wurtzite GaN in P63mc, Cd on Ga's site next to In on Ga's site, charge +1, spin 1, about C1 symmetry, nucleus: Ga with 4 N at 1.94 Å, 3.9 Å from the atom with the most spin by DD-PBE0 on HSE06 geometries (remark: the isotropic part lacks core polarization) => ⁶⁹Ga isotropic hyperfine coupling -40.7 MHz, ⁶⁹Ga anisotropic hyperfine parameter b (A∥ = a + 2b) 1.16 MHz